monoclinic hafnia, Niᵢ defect, charge +1, spin 1/2, about Ci symmetry | r2SCAN on HSE06 geometries | net spin on all the Hf atoms -0.03 electrons | net spin on all the Ni atoms 0.87 electrons | net spin on all the O atoms 0.16 electrons